DFT results

Q: What does hybrid DFT (HSE06) give for the (0 0 1) facet of LiS₂Y in I4₁/amd (11.0 Å thick)?
A: The average nearest-neighbor distance is 2.628 Å, the film thickness t from the outermost nuclear positions is 8.773 Å and the minimum nearest-neighbour distance is 2.534 Å.

Q: What does DFT (r2SCAN) give for the (11-20) surface of CaPdCuGa in R3m (8.6 Å film)?
A: The average nearest-neighbor distance is 2.582 Å, the film thickness t from the outermost nuclear positions is 6.338 Å and the minimum nearest-neighbour distance is 2.456 Å.

Q: What does DFT (r2SCAN) give for the (112̄0) facet of HgS₃Te₂Zn₄ in R3m (6.1 Å thick)?
A: The average nearest-neighbor distance is 2.367 Å, the film thickness t from the outermost nuclear positions is 4.747 Å and the minimum nearest-neighbour distance is 2.247 Å.

Task: estimate the DFT (r2SCAN) result for the (0 1 0) facet of eta-AuSn₄ in Ccce (5.9 Å thick).
Answer: average nearest-neighbor distance 2.832 Å, film thickness t from the outermost nuclear positions 2.860 Å and minimum nearest-neighbour distance 2.832 Å

Q: What does DFT (r2SCAN) give for the (001) surface of CaLa2Zn in Immm (18.4 Å film)?
A: The average nearest-neighbor distance is 3.158 Å, the film thickness t from the outermost nuclear positions is 17.47 Å and the minimum nearest-neighbour distance is 3.037 Å.

Task: estimate the DFT (PBEsol) result for a thin (001)-oriented layer of Ta₂W (≈10 Å thick, Ta → V substitution at the outermost Ta sites).
Answer: average nearest-neighbor distance 2.674 Å, z_max − z_min of the atomic positions 7.526 Å and dNN between a substituted site and the rest of the film 2.616 Å

Q: What does DFT (r2SCAN) give for the (001) surface of TiNbSi4 in C2/m (14.3 Å film)?
A: The average nearest-neighbor distance is 2.478 Å, the film thickness t from the outermost nuclear positions is 12.80 Å and the minimum nearest-neighbour distance is 2.338 Å.

Task: estimate the hybrid DFT (HSE06) result for the (0 1 0) facet of HgISbTe in Cm (10.6 Å thick).
Answer: average nearest-neighbor distance 2.769 Å, film thickness t from the outermost nuclear positions 8.918 Å and minimum nearest-neighbour distance 2.661 Å